monoclinic dysprosium vanadium manganese boride (Dy4VMn3B16) [Pm] (double counting: fixed, bands: r2scan, kelvin: 600) was studied in r2SCAN+DMFT at 600 K with a fixed double counting, paramagnetic, with an assumed rate for phonons (remark: with mostly assumed scattering), where its ρ(T = 600 K) calculated within DMFT equals 276 micro-ohm cm.
cubic TiTa6MnFe8Sb8 [F-43m] (double counting: fixed, bands: r2scan, kelvin: 600) was studied in r2SCAN+DMFT at 600 K with a fixed double counting, paramagnetic, with an assumed rate for phonons (remark: with mostly assumed scattering), where its ρ(T = 600 K) calculated within DMFT equals 557 micro-ohm cm and its paramagnetic DMFT Seebeck coefficient at 600 K equals 115 uV/K.
Within r2SCAN+DMFT at 600 K with a fixed double counting, paramagnetic, with an assumed rate for phonons, monoclinic TaFe2Ru9Ga2Al4 [C2/m] (double counting: fixed, bands: r2scan, kelvin: 600) is found to have a ρ(T = 600 K) calculated within DMFT of 196 micro-ohm cm.
Within r2SCAN+DMFT at 600 K with a fixed double counting, paramagnetic, with an assumed rate for phonons, cubic thorium iron carbide (Th11Fe12C18) [I-43m] (double counting: fixed, bands: r2scan, kelvin: 600) is found to have a ρ(T = 600 K) calculated within DMFT of 177 micro-ohm cm and a paramagnetic DMFT Seebeck coefficient at 600 K of -4 uV/K.